Calculated properties

According to r2SCAN-D4/SMD//B3LYP-D4, the H$_3$PO$_4$-induced splitting of the Si–N bond in a water-solvated silicon nitride cluster (Si(OH)$_3$-NHSiH$_3$) (6 further explicit waters, etchant at 1 mol/L, associative path) (remark: this method missed its lab check; ωB97M-V's Si-N barriers are far below those from measured etch rates) has a Gibbs energy barrier at 25 °C (largest rise from the reactants or any minimum reached first) of 33.6 kJ/mol and a log10 of the Eyring rate per bond in s⁻¹ (25 °C, 1 mol/L of etchant) of 6.9.

At the PBE0-D3(BJ)/SMD//B3LYP-D4 level, the combined attack of H$_3$PO$_4$ and H$_3$O⁺ on B(OH)F–OSi(OH)$_3$ with B–O bond rupture in water (molecular model of borosilicate glass) (3 further explicit waters, etchant at 1 mol/L, its parts already together, an alternative to the lowest path found, associative path) (remark: this method missed its lab check) shows a Gibbs energy barrier at 25 °C (largest rise from the reactants or any minimum reached first) of 55.5 kJ/mol.

According to r2SCAN-D4/SMD//B3LYP-D4, Si-Ge oxidation in Si(OH)$_3$-GeH$_3$ (cluster model for SiGe) by peroxyethanoic acid with added HF, aqueous (3 further explicit waters, etchant at 1 mol/L, its parts already together, multistep oxidation) (remark: this method missed its lab check; ωB97M-V's barriers for Ge and SiGe are far above those from measured etch rates) has a Gibbs energy barrier at 25 °C (largest rise from the reactants or any minimum reached first) of 60.4 kJ/mol and a log10 of the Eyring rate per bond in s⁻¹ (25 °C, 1 mol/L of preassociated etchant) of 2.2.

According to LC-ωPBE-D3(BJ)/SMD//B3LYP-D4, nucleophilic cleavage of the Si–Br bond in Si(SiH$_3$)$_3$–Br (a cluster model for Si following a halogen etch) by the F⁻ anion in aqueous media (4 further explicit waters, etchant at 1 mol/L, associative path) (remark: this method missed its lab check; rough, as its top isn't a saddle) has a Gibbs energy barrier at 25 °C (largest rise from the reactants or any minimum reached first) of 26.3 kJ/mol and a log10 of the Eyring rate per bond in s⁻¹ (25 °C, 1 mol/L of etchant) of 8.2.

According to ωB97M-V/C-PCM//B3LYP-D4, H$_3$PO$_4$-assisted hydrolysis of the Si–O bond in the SiO$_2$ cluster model SiF$_3$-OSi(OSiH$_3$)$_3$ in aqueous solution (3 further explicit waters, etchant at 1 mol/L, associative path) (remark: this method missed its lab check) has a Gibbs energy barrier at 25 °C (largest rise from the reactants or any minimum reached first) of 39.8 kJ/mol and a log10 of the Eyring rate per bond in s⁻¹ (25 °C, 1 mol/L of etchant) of 5.8.

At the r2SCAN-D4/SMD//B3LYP-D4 level, Si–Ge bond cleavage in SiH$_2$(GeH$_3$)-GeH$_3$ (a cluster model of SiGe) by HF$_2$⁻ in aqueous solution (2 further explicit waters, etchant at 1 mol/L, an alternative to the lowest path found, associative path) (remark: this method missed its lab check; ωB97M-V's barriers for Ge and SiGe are far above those from measured etch rates) shows a Gibbs energy barrier at 25 °C (largest rise from the reactants or any minimum reached first) of 88.1 kJ/mol.

According to ωB97M-V/C-PCM//B3LYP-D4, the wet-etch step in which HF in water breaks the Si–Si bond of the SiH$_3$-SiH$_3$ model of silicon (6 further explicit waters, etchant at 1 mol/L, associative path) (remark: this method missed its lab check) has a Gibbs energy barrier at 25 °C (largest rise from the reactants or any minimum reached first) of 103.7 kJ/mol and a log10 of the Eyring rate per bond in s⁻¹ (25 °C, 1 mol/L of etchant) of -5.4.

According to r2SCAN-D4/SMD//B3LYP-D4, the aqueous-phase hydrolysis of the Si-O linkage by H$_3$O⁺ in the Si(CH$_3$)(OH)$_2$-OSiH$_3$ cluster representing a low-κ organosilicate dielectric (6 further explicit waters, etchant at 1 mol/L, associative path) (remark: this method missed its lab check; probably too high, as the hydronium must stay beside the bond) has a Gibbs energy barrier at 25 °C (largest rise from the reactants or any minimum reached first) of 76.3 kJ/mol and a log10 of the Eyring rate per bond in s⁻¹ (25 °C, 1 mol/L of etchant) of -0.6.

At the LC-ωPBE-D3(BJ)/SMD//B3LYP-D4 level, hydrolysis of the Ge–Se bond in the GeSe cluster model GeH$_2$(OH)-SeGeH$_3$ by H2O in aqueous solution (3 further explicit waters, in pure water, direct path with no adduct) (remark: this method missed its lab check) shows a Gibbs energy barrier at 25 °C (largest rise from the reactants or any minimum reached first) of 74.2 kJ/mol and a log10 of the Eyring rate per bond in s⁻¹ (25 °C, in pure water) of -0.2.

According to ωB97M-V/C-PCM//B3LYP-D4, neutral hydrolysis of the Si–O bond in the Ti silicate model cluster SiF$_3$-OTi(OH)$_3$ in water (3 further explicit waters, in pure water, associative path) (remark: this method missed its lab check; the vibrations don't confirm a saddle; the metal has fewer neighbors than in many solids, so may react far more easily than its film; the metal may hold too few waters; forms with a further bridge, which can be much lower, were left out) has a Gibbs energy barrier at 25 °C (largest rise from the reactants or any minimum reached first) of 51.7 kJ/mol and a log10 of the Eyring rate per bond in s⁻¹ (25 °C, in pure water) of 3.7.

According to PBE0-D3(BJ)/SMD//B3LYP-D4, the aqueous Si(SiH$_3$)$_2$F-SiH$_3$ + H$_3$O⁺ reaction (acid hydrolysis of the Si–Si bond in a cluster model of silicon) (3 further explicit waters, etchant at 1 mol/L, associative path) (remark: this method missed its lab check; probably too high, as the hydronium must stay beside the bond) has a Gibbs energy barrier at 25 °C (largest rise from the reactants or any minimum reached first) of 163.7 kJ/mol and a log10 of the Eyring rate per bond in s⁻¹ (25 °C, 1 mol/L of etchant) of -15.9.

According to ωB97M-V/SMD//B3LYP-D4, the splitting of Al(OH)$_2$(H$_2$O)-OAl(OH)$_2$(H$_2$O) (Al$_2$O$_3$ model cluster) at the Al–O bond by H$_2$O$_2$ (its O–O bond remaining unbroken) under aqueous conditions (3 further explicit waters, etchant at 1 mol/L, a path on which the metal first binds the new group) (remark: this method missed its lab check; the metal has fewer neighbors than in many solids, so may react far more easily than its film; the metal may hold too few waters; ωB97M-V's barriers on metals are below measured ones; forms with a further bridge, which can be much lower, were left out) has a Gibbs energy barrier at 25 °C (largest rise from the reactants or any minimum reached first) of 50.8 kJ/mol and a log10 of the Eyring rate per bond in s⁻¹ (25 °C, 1 mol/L of etchant) of 3.9.

According to ωB97M-V/SMD//B3LYP-D4, the aqueous oxidation of the Si-Si bond of Si(OH)-Si at a corner of a ten-atom cage cut from silicon and capped with H, as on a (111) face (a cluster model of silicon) by H2O2 with HCl (3 further explicit waters, etchant at 1 mol/L, its parts already together, an alternative to the lowest path found, one-step oxidation) (remark: this method missed its lab check; probably too high, as this functional overestimates saddles with a long O-O bond) has a Gibbs energy barrier at 25 °C (largest rise from the reactants or any minimum reached first) of 136.5 kJ/mol.

At the LC-ωPBE-D3(BJ)/SMD//B3LYP-D4 level, the aqueous cleavage of the Si-N bond of Si(NH2)2F-N(SiH3)2 (a cluster model of silicon nitride) by OH⁻ with N(CH3)4⁺ (3 further explicit waters, etchant at 1 mol/L, its parts already together, associative path) (remark: this method missed its lab check; ωB97M-V's Si-N barriers are far below those from measured etch rates) shows a Gibbs energy barrier at 25 °C (largest rise from the reactants or any minimum reached first) of 58.8 kJ/mol and a log10 of the Eyring rate per bond in s⁻¹ (25 °C, 1 mol/L of preassociated etchant) of 2.5.

According to ωB97M-V/SMD//B3LYP-D4, Si–O bond cleavage in Si(OSiH$_3$)$_2$(OH)-OH (a cluster model of SiO$_2$) by H$_2$PO$_4$⁻ in aqueous solution (3 further explicit waters, etchant at 1 mol/L, an alternative to the lowest path found, associative path) (remark: this method missed its lab check) has a Gibbs energy barrier at 25 °C (largest rise from the reactants or any minimum reached first) of 55.0 kJ/mol.

At the ωB97M-V/SMD//B3LYP-D4 level, the oxidative attack of H$_2$O$_2$ on the Si–Ge bond of the Si(GeH$_3$)(SiH$_3$)(OH)–GeH$_3$ cluster model of SiGe in water (3 further explicit waters, etchant at 1 mol/L, multistep oxidation) (remark: this method missed its lab check; ωB97M-V's barriers for Ge and SiGe are far above those from measured etch rates) shows a Gibbs energy barrier at 25 °C (largest rise from the reactants or any minimum reached first) of 95.3 kJ/mol, a log10 of the Eyring rate per bond in s⁻¹ (25 °C, 1 mol/L of etchant) of -3.9 and a log10 of the second-order Eyring rate constant per bond in L mol⁻¹ s⁻¹ (25 °C, dilute limit) of -3.9.